Computed values

clean Ag(111), ordered monolayer of the sulfonic acid C18H38O3S (R-SO3H → RSO3* + ½ H2, R = octadecyl), areal density 4.63 nm⁻², 1-molecule supercell by rev-vdW-DF2 (remark: this kind of calculation missed its lab check) -> monolayer thickness (from the uncoated surface's top atom to the molecules', not counting H) 21.3 Å
hexagonal La2O3, H_i-Va_O, charge -3, spin 1, on the O site with 4 La at a mean 2.39 Å, about C3v symmetry, nucleus: La with 6 O at 2.41 to 2.87 Å, 3.71 Å from the atom with the most spin by r2SCAN on HSE06 geometries (remark: not fully relaxed) -> net spin on the atom (in its Voronoi cell) 0.112 electrons
HfSiO4 (I41/amd), interstitial Ti by DD-RSH-CAM (remark: a lower state may be missing; less sure for a partly filled d or f shell; this method missed its lab check) -> transition level above valence band (+1/-1) 6.61 eV, transition level below conduction band (+1/-1) 2.28 eV, transition level above valence band (-1/-2) 6.91 eV, transition level below conduction band (-1/-2) 1.99 eV
SrTiO3(001) (tetragonal, SrO-terminated), starting from the bare surface, with 7.4 O per square nanometre exchanged for 2 Cl apiece, A = 1.21 nm² per surface cell by r2SCAN+rVV10 (remark: a rebuilt layer, which a real surface needn't reach) -> number of broken back bonds in the cell 23
a Si vacancy with 2 N in place of 2 C beside it near the interface of SiO2 on the polar faces of 4H-SiC, 3.2 Å into the 4H-SiC from interface 1, the Si face, (0001), of 4H-SiC against SiO2 by HISS (remark: one site in one model; a broken-symmetry spin state; the same calculation in HSE06 missed its lab check) -> transition level above valence band of 4H-SiC (0/-1) 1.87 eV
Hf0.5Zr0.5O2, tetragonal, S.G. P42/nmc, 12.5% of cation sites occupied by Ti, in-plane lattice fixed to the polar phase's (111) plane at 0% biaxial strain, most stable orientation of this phase, one Hf14Zr14Ti4O64 special quasirandom structure by HSE06 on r2SCAN+rVV10 geometries (remark: not checked against measurements; the tetragonal cell is distorted, and is tetragonal only on average) -> highest filled level relative to the polar Pca21 film's (aligned at the anions) -0.12 eV, lowest empty level relative to the polar Pca21 film's (aligned at the anions) 0.15 eV
CuPd (#221) by r2SCAN -> Bader charge of Cu (on the site beside 8 Pd and 6 Cu) 0.25 e, Bader charge of Pd (on the site beside 8 Cu and 6 Pd) -0.25 e
amorphous multicomponent oxide with In, Ga and Zn cations in a mole ratio of 2:3:1, O atom (bonded to 3 Ga; 3.58 Å from the defect) at interstitial H (charge +1; as a hydroxyl; nearest metals Ga at 2.3 Å, In at 2.6 Å, In at 2.7 Å, In at 2.9 Å and In at 2.9 Å) by r2SCAN (remark: such values missed their lab check; a learned potential made the glass) -> quadrupole coupling C_Q of ¹⁷O 5.37 MHz, field-gradient asymmetry η 0.29
amorphous HfO2 with 6.7 OH per nm², surface Hf atom (bonded to 5 O, and to O of the adsorbate; 2.9 Å below the adsorbate-free surface's top heavy atom) beside intact adsorbed Ti(OMe)4, coverage 0.84 per nm² by r2SCAN+rVV10 (remark: one small patch, and a learned potential made the glass; a bond of the surface opens) -> shortest bond length Hf-O 1.99 Å, longest bond length Hf-O 2.13 Å, bond length Hf-O (to the adsorbate) 2.23 Å
a-SiO2 terminated by OH at an areal density of 4.1 nm⁻², band of the bend of CH bonded to two C and Ru (the 4th highest in wavenumber of 4 such; 6 modes per cell) at the reacting site before the step O-H* + O-Ru(C5H5)* → (O)2Ru* + CpH (earlier: RuCp2 binds at O-H and loses Cp as CpH), A_cell = 1.5 nm² by r2SCAN+rVV10 (remark: such values missed their lab check in r2SCAN+rVV10; one small patch, and a learned potential made the glass) -> harmonic wavenumber of the band's lowest mode 828 cm-1, harmonic wavenumber of the band's highest mode 901 cm-1
amorphous Ga-Zn oxide (Ga:Zn = 1:1), O atom (bonded to 2 Ga and 1 Zn; 3.16 Å from the defect) at interstitial H (charge -1; as H on metal; nearest metals Zn at 1.6 Å, Ga at 1.8 Å, Zn at 2.4 Å, Ga at 3.0 Å and Zn at 3.1 Å) by LAK on r2SCAN geometries (remark: such values missed their lab check; a learned potential made the glass; usually not the lowest form at this charge) -> quadrupole coupling C_Q of ¹⁷O 4.54 MHz
TiN(111), with a full layer of F in the places of the next N, recoil ejection of F from the surface, single trajectory, F bonded to 3 Ti atoms of the slab and 0.02 Å lower than the highest atom, given 7.286 eV of kinetic energy along the outward normal, 0.93 nm² supercell, T = 0 K by r2SCAN molecular dynamics -> gain in potential energy (at 6.41 fs) 1.00 eV, gain in potential energy (at 13.59 fs) 2.57 eV, gain in potential energy (at 20.55 fs) 3.65 eV, gain in potential energy (at 30.39 fs) 4.64 eV, gain in potential energy (at 42.17 fs) 5.31 eV, gain in potential energy (at 53.34 fs) 5.63 eV
amorphous In-Zn-O with In:Zn = 5:1, O atom (bonded to 3 In and 1 Zn at 2.04 to 2.49 Å), pristine, quenched model 7 by r2SCAN with semicore states (remark: such values missed their lab check; a learned potential made the glass) -> quadrupole coupling C_Q of ¹⁷O 3.17 MHz
RhCl3···HBr precursor complex on the gas-phase protolysis pathway to RhBrCl2 + HCl, spin multiplicity 1 by ωB97X-D3(BJ) -> total Hirshfeld charge on the first reactant's atoms -0.21 e
amorphous In-Ga-O with In:Ga = 1:5, O atom (neighbours Ga at 1.85 Å (which has 4 O), Ga at 1.87 Å (3 O), Ga at 1.92 Å (4 O); 2.62 Å from the defect) at an O vacancy holding two H (charge 0; as two H on metals; the missing O was bonded to 3 Ga; nearest metals Ga at 1.9 Å, Ga at 2.0 Å, Ga at 2.1 Å, Ga at 3.7 Å and Ga at 3.9 Å) by HSE06 ΔSCF on r2SCAN geometries (remark: not checked against measurements; a learned potential made the glass) -> core-level O 1s binding-energy shift (relative to its element's mean in the defect-free film) 0.57 eV
P21/c monoclinic HfO2 in which Se occupies 6.25% of the anion sites, variable-cell relaxation to zero stress, Hf32O60Se4 supercell by HSE06 (remark: not checked against measurements) -> shortest edge of the pseudocubic cell 5.239 Å, middle edge of the pseudocubic cell 5.275 Å, longest edge of the pseudocubic cell 5.328 Å